Computed values

With AM05, we obtain for Cu₃Ta₂O₈ [P1̄] (remark: not the ground state) a magnetic moment of 0.1 μ_B/atom.
With DFT-PBEsol, we obtain for the (110) surface of Sc4RuAg3 [P4/mmm] (11.5 Å film) a calculated energy gap of 0.0 eV.
Calculations on LaRh₂P₂ [I4/mmm] with BEEF-vdW yield a N(E) within ~0.2 eV of E_F of 0.441 states/eV per atom.
Calculations on a CsCuF₃(100) slab [P4/mbm] (12.9 Å film) with EV93 yield a magnetic moment of 0.1 μ_B/atom.
Calculations on Sr₄BiTe₂Br [I4/mmm] with MACE-MPA-0+D3(BJ) (machine-learned potential) yield a compression modulus of 36 GPa.
With HISS, we obtain for a caesium borohydride(110) slab [F4̄3m] (12.8 Å film) a CBM depth below vacuum of 0.8 eV.
Calculations on a neutral missing zinc atom (v_Zn) (site 6 of 6) in Zn₆S₂SeTe₃ [Cm] (36-atom cell, from the pure elements) with r2SCAN+D4 yield a defect formation energy of 2.5 eV.
With HSE12, we obtain for Pt₂AuTe₃ [P3̄m1] a N(E) within ~0.4 eV of E_F of 0.260 states/eV per atom.
With SG4, we obtain for the (11-20) surface of Ba2In6Sn [P-3m1] (13.5 Å film) (remark: doubtful: it includes the strain energy of another functional's geometry) an E_surf of 0.6 J m-2.
Calculations on chromium-site copper (Cu_Cr) in chromium gallium carbide MAX phase [P6₃/mmc] (1 in 16) with DFT-r2SCAN (remark: doubtful) yield a ΔE_sub of -0.9 eV.
Calculations on a TiPdNiAu(100) slab [I4̄m2] (11.5 Å film) with PET-OMat-S (machine-learned potential) yield an E_surf of 1.8 J m-2.
With r2SCAN+SOC, we obtain for phosphorus-site antimony (Sb_P) (site 2 of 3) in Ga₇NP₃As₃ [Cm] (1 in 9) (remark: doubtful: it includes the strain energy of another functional's geometry) a ΔE_sub of 1.1 eV.